Task: estimate the DFT-PBEsol result for MgInGaTe2S2 in P1.
Answer: calculated E_g (direct) 1.320 eV

Q: What does r2SCAN+SOC give for ordered Ba0.5Ca0.5CuAg in P-3m1?
A: The average volume per atom is 24.0 Å^3/atom.

Q: What does DFT-HSE06 give for Y3S2 in R-3m?
A: The average volume per atom is 24.1 Å^3/atom.

Q: What does DFT-HSE06 give for chalcopyrite CuGaTe2 (+1.5% uniaxial strain parallel to [001])?
A: The average volume per atom is 27.8 Å^3/atom.

Q: What does DFT-PBEsol give for La2RhTe in R-3m?
A: The crystallographic density D_x is 7.280 g cm⁻³, the mean nearest-neighbour distance is 2.997 angstrom, the unit cell dimension a is 4.221 angstrom, the c-axis lattice parameter is 22.54 angstrom and the average distance from the Rh site to its 6 nearest neighbors is 2.907 angstrom.

Q: What does optB88-vdW give for HgInAlTe4 in I-4?
A: The B_0 is 38 GPa.

Q: What does PET-OMat-S (machine-learned potential) give for Y2ZnFe3 in R-3m?
A: The lowest Γ-point phonon frequency excluding acoustic modes (imaginary reported as negative) is 112.2 1/cm.

Task: estimate the PET-OMat-S (machine-learned potential) result for Lu2Ti2O7 in C2/m.
Answer: lowest Γ-point phonon frequency excluding acoustic modes (imaginary reported as negative) 102.4 1/cm

Task: estimate the DFT-HSE06 result for SnSb2Te4 in R-3m (-0.5% uniaxial strain parallel to [1-100]).
Answer: calculated E_g (direct) 0.539 eV

Task: estimate the MACE-MPA-0 (machine-learned potential) result for AgMgAsS4 in I-4.
Answer: E_f -0.40 eV per atom

Task: estimate the DFT-PBEsol result for Cs2PbZnF6 in Fm-3m.
Answer: average volume per atom 18.0 Å^3/atom

Q: What does PET-OMat-S (machine-learned potential) give for YMgRh2Ge2 in P-3m1?
A: The lowest Γ-point phonon frequency excluding acoustic modes (imaginary reported as negative) is 113.5 1/cm.

Task: estimate the DFT-r2SCAN result for Ag2CdSiSeTe3 in Cm (under biaxial strain of -1.2% in the (100) plane).
Answer: strain-induced change in total energy 1.993 meV atom⁻¹ and average in-plane normal stress (+ tensile, − compressive) -0.880 GPa

Task: estimate the DFT (LDA) result for CuPt-ordered Ga0.5Al0.5As.
Answer: E_f -0.39 eV per atom

Task: estimate the DFT-r2SCAN result for Ca3S2Te in P-3m1 (-2.25% biaxial strain in the (0001) plane) (remark: without LO-TO splitting).
Answer: top zone-centre optical mode 308 1/cm

Task: estimate the SevenNet-0 (machine-learned potential) result for SrAgGe3 in I4mm.
Answer: B_0 56 GPa

Task: estimate the DFT-PBEsol result for PbSb2O6-type CaSb2O6 in P-31m (under biaxial strain of -1.5% in the (0001) plane) (remark: without LO-TO splitting).
Answer: top zone-centre optical mode 649 1/cm

Task: estimate the DFT-PBEsol result for WAlS4 in Cmmm.
Answer: E_f -0.61 eV per atom

Q: What does DFT-r2SCAN give for ordered Mg0.375Cd0.125Zn0.5Se in P3m1?
A: The hole eff. mass (directional harmonic avg.) is 0.496 m_e.

Q: What does PET-MAD-S 1.6 (machine-learned potential) give for ordered K1.5Na0.5N2I in Cm?
A: The B_0 is 14 GPa.

Q: What does DFT-PBEsol give for AlB4As5 in R3m?
A: The lowest Γ-point phonon frequency excluding acoustic modes (imaginary reported as negative) is 61.58 1/cm.

Q: What does rev-vdW-DF2 give for Ta5Mn in P4/mmm?
A: The near-Fermi-level density of states (DOS, window half-width ≈ 0.2 eV) is 0.879 states/eV per atom.

Task: estimate the PBEsol0 result for HfCl4 in I-42m.
Answer: calculated E_g (direct) 7.233 eV

Q: What does DFT (LDA) give for SrCa2Ga in P4mm?
A: The near-Fermi-level density of states (DOS, window half-width ≈ 0.2 eV) is 0.841 states/eV per atom and the average band velocity magnitude at E_F is 3.134 10⁵ m/s.